Crystal; Space group; Case; Method; Remark; Result
Ti5Cd3; #65; -; PET-MAD-S 1.6 (machine-learned potential); -; bulk modulus 101 GPa
V4Mn; #166; at the lattice parameters of V4W; r2SCAN meta-GGA; -; electronic DOS in a window of about ±0.2 eV centered on the Fermi energy 1.247 states/eV per atom
RbLiRhF6; #149; -; SevenNet-0 (machine-learned potential); -; formation energy per atom -2.2 eV/atom
LaFeO3; #74; -; DFT (PBEsol); -; "polycrystalline transverse sound velocity 3.064 km s⁻¹; θD from elastic constants 449.5 K"
C2H6Hg2O6Se2; #15; pressurized to 6 GPa; r²SCAN+D3(BJ); -; me* 0.47 m_e
ordered GeTe0.5S1.5; #5; uniaxially strained by +1% along [010]; DFT (PBEsol); -; "median of the optical transition energies 4.504 eV; total energy per atom referenced to zero strain 0.072 meV per atom; uniaxial stress σ (positive in tension) 0.197 GPa"
Nb2Ru5Ir; #47; -; PET-OMat-S (machine-learned potential); -; V/N 15 Å³ per atom
Cr2Ru3Sn; #123; -; DFT (PBEsol); without LO-TO splitting; ω_max(Γ) 299 cm^-1